Computed values

Crystal & Space group & Case & Method & Result \\
\hline
tetragonal InAuPt2 & P4/mmm & - & PBEsol & lowest Γ-point phonon frequency excluding acoustic modes (imaginary reported as negative) 90.47 cm⁻¹ \\
NbNi & P4/mmm & - & HSE06 & lowest Γ-point phonon frequency excluding acoustic modes (imaginary reported as negative) 183.1 cm⁻¹ \\
TaSi4C3Ge2 & Cm & - & r2SCAN & lowest Γ-point phonon frequency excluding acoustic modes (imaginary reported as negative) 21.52 cm⁻¹ \\
tetragonal InNiAu2 & I-4m2 & - & SevenNet-0 (machine-learned potential) & lowest Γ-point phonon frequency excluding acoustic modes (imaginary reported as negative) 64.62 cm⁻¹ \\
LuZrZnCd & I4/mmm & - & HSE12s & lowest Γ-point phonon frequency excluding acoustic modes (imaginary reported as negative) 79.52 cm⁻¹ \\
rhombohedral SnCu4As10 & R3m & - & PET-OMat-S (machine-learned potential) & lowest Γ-point phonon frequency excluding acoustic modes (imaginary reported as negative) 38.92 cm⁻¹ \\
rhombohedral GaLiNiCa & R3m & - & PBEsol & lowest Γ-point phonon frequency excluding acoustic modes (imaginary reported as negative) 127.0 cm⁻¹ \\
InGa2Al3Sb6 & P3m1 & at 1 GPa & r2SCAN & lowest Γ-point phonon frequency excluding acoustic modes (imaginary reported as negative) 29.07 cm⁻¹ \\
tetragonal Ni2B & I4/mcm & P = 1.5 GPa & HSE06 & lowest Γ-point phonon frequency excluding acoustic modes (imaginary reported as negative) 140.0 cm⁻¹ \\
rhombohedral RhKS2 & R-3m & - & PBEsol & lowest Γ-point phonon frequency excluding acoustic modes (imaginary reported as negative) -91.04 cm⁻¹ \\
tetragonal B3As2Sb & P-4m2 & in the unit cell of B3P2Sb & PBEsol & lowest Γ-point phonon frequency excluding acoustic modes (imaginary reported as negative) 93.85 cm⁻¹ \\
KLa2NbO6 & C2/m & -2% biaxial strain in the (001) plane & HSE06 & lowest Γ-point phonon frequency excluding acoustic modes (imaginary reported as negative) 98.60 cm⁻¹ \\
SnCdSeTe & P4mm & - & PBEsol & lowest Γ-point phonon frequency excluding acoustic modes (imaginary reported as negative) 36.27 cm⁻¹ \\
BaLi2AlS4 & I222 & - & PET-OMAD-S (machine-learned potential) & lowest Γ-point phonon frequency excluding acoustic modes (imaginary reported as negative) 89.85 cm⁻¹ \\
trigonal In3AgLa2 & P3m1 & P = 6 GPa & r2SCAN & lowest Γ-point phonon frequency excluding acoustic modes (imaginary reported as negative) 85.93 cm⁻¹ \\
hexagonal Hf2OS & P63/mmc & - & PBEsol & lowest Γ-point phonon frequency excluding acoustic modes (imaginary reported as negative) 63.82 cm⁻¹ \\
tetragonal Au6PdCd & I4/mmm & P = 2 GPa & PET-OMat-S (machine-learned potential) & lowest Γ-point phonon frequency excluding acoustic modes (imaginary reported as negative) 50.29 cm⁻¹ \\
monoclinic InCoO4 & P21/c & in the unit cell of IrInO4 & r2SCAN & lowest Γ-point phonon frequency excluding acoustic modes (imaginary reported as negative) -28.91 cm⁻¹ \\
hexagonal Sn2Al3RhY3 & P-62m & - & PBEsol & lowest Γ-point phonon frequency excluding acoustic modes (imaginary reported as negative) 108.6 cm⁻¹; phonon-induced electrical resistivity parallel to the basal plane at room temperature 32.75 μΩ-cm; e-ph resistivity at room temperature (I ∥ c) 30.11 μΩ-cm; electron-phonon interaction constant lambda 0.221; average distance an electron travels between collisions at room temperature 10.10 nm \\
tetragonal Pt3Ti5 & P4/mmm & - & PET-OMat-S (machine-learned potential) & lowest Γ-point phonon frequency excluding acoustic modes (imaginary reported as negative) 59.79 cm⁻¹ \\
CN & Pnnm & +1% biaxial strain in the (010) plane & PBEsol & lowest Γ-point phonon frequency excluding acoustic modes (imaginary reported as negative) 268.9 cm⁻¹; Tr(κL)/3 at room temperature 446.4 W m⁻¹ K⁻¹; average lattice thermal conductivity of the isotopically pure crystal at room temperature 455.9 W m⁻¹ K⁻¹ \\
InAl3N2As2 & P3m1 & at 10 GPa & PBEsol & lowest Γ-point phonon frequency excluding acoustic modes (imaginary reported as negative) 32.70 cm⁻¹ \\
tetragonal Y2AsBi & P4/nmm & - & PBEsol & lowest Γ-point phonon frequency excluding acoustic modes (imaginary reported as negative) -38.31 cm⁻¹ \\
rhombohedral InZnAuBa & R3m & - & PBEsol & lowest Γ-point phonon frequency excluding acoustic modes (imaginary reported as negative) 62.61 cm⁻¹; phonon-induced electrical resistivity parallel to the basal plane at room temperature 41.56 μΩ-cm; e-ph resistivity at room temperature (I ∥ c) 122.4 μΩ-cm; electron-phonon interaction constant lambda 0.873; average distance an electron travels between collisions at room temperature 4.170 nm \\
tetragonal AlInCu2Au2Ti2 & P-4m2 & - & PET-OMat-S (machine-learned potential) & lowest Γ-point phonon frequency excluding acoustic modes (imaginary reported as negative) 23.00 cm⁻¹ \\
trigonal ZrTaS3Te & P3m1 & - & r2SCAN+D3(BJ) & lowest Γ-point phonon frequency excluding acoustic modes (imaginary reported as negative) 24.85 cm⁻¹ \\
orthorhombic Zn2CdMg2O5 & Imm2 & - & r2SCAN & lowest Γ-point phonon frequency excluding acoustic modes (imaginary reported as negative) 63.52 cm⁻¹; Tr(κL)/3 at room temperature 18.42 W m⁻¹ K⁻¹; average lattice thermal conductivity of the isotopically pure crystal at room temperature 19.63 W m⁻¹ K⁻¹ \\
orthorhombic InAlZr2 & Pmmm & - & HSE06 & lowest Γ-point phonon frequency excluding acoustic modes (imaginary reported as negative) 102.9 cm⁻¹ \\
trigonal In5AlAs3Bi3 & P3m1 & uniaxial strain ε = -3% along [11-20] & PBEsol & lowest Γ-point phonon frequency excluding acoustic modes (imaginary reported as negative) 16.76 cm⁻¹ \\
antifluorite Rb2O & - & - & r2SCAN & lowest Γ-point phonon frequency excluding acoustic modes (imaginary reported as negative) 108.0 cm⁻¹; Tr(κL)/3 at room temperature 2.779 W m⁻¹ K⁻¹; average lattice thermal conductivity of the isotopically pure crystal at room temperature 2.784 W m⁻¹ K⁻¹ \\
ζ′-SnAu5 & - & ε = +1.5% along [0001], all other strain components zero & CHGNet 0.3.0 (machine-learned potential) & lowest Γ-point phonon frequency excluding acoustic modes (imaginary reported as negative) -37.38 cm⁻¹ \\
monoclinic In2SbGaAlAs5 & Cm & uniaxial strain ε = +3% along [001] & r2SCAN & lowest Γ-point phonon frequency excluding acoustic modes (imaginary reported as negative) 43.02 cm⁻¹ \\